We ran r²SCAN+U+rVV10 on HfNiBi$_2$O$_6$ (P2$_1$/c) and found that its volume is 12.7 Å³/atom.

When Cd6BeCoCr16S32 (R3m) is calculated with r²SCAN, the volume is 18.8 Å³/atom.

When Y$_2$Sr$_2$Se$_5$ (P4/mmm) is calculated with r²SCAN, the volume is 29.8 Å³/atom.

When Hf2Ga2N (P3) is calculated with r²SCAN, the volume is 15.1 Å³/atom.